Simulation summary

RPBE//r²SCAN+rVV10 run on (101)-oriented α-cristobalite SiO2 with 4.9 single surface silanol groups per square nanometer, etch step (*O)3SiF + HF(g) + iPrOH(g) → (*O)2SiF2 + *OH + CH3(CH(CH3)(OH))(g) (HF breaking the Si-O back bond, with iPrOH as the proton's relay), 1.63 nm² cell (remark: not checked against measurements; a better way to the gas may need less) finished: desorption energy of the gaseous product = 0.06 eV
RPBE//r²SCAN+rVV10 run on AlN(000-1) surface with hydrogen adatoms, reaction Ga(CH3)3(g) + H* → Ga(CH3)2* + CH4(g) (exchange with a surface group; the molecule's C atom bonds to the surface group's H atom, and the rest of the molecule stays on the surface) at a surface N atom, H on three top atoms in four, 1.00 nm² cell (remark: not checked against measurements; includes a rearrangement after desorption) finished: desorption energy of the gaseous product = -0.31 eV